First-principles data

r²SCAN gives ScWTcOs (Pmma) a magnetic moment per atom of 0.00 Bohr magnetons per atom.